* InAsTe3 (Cmc2_1), element: In: r²SCAN, initial state alone site-averaged In 3d5/2 BE (initial-state approximation) 443.64 eV, span of 3d5/2 core-level energies over all indium sites without final-state effects 0.00 eV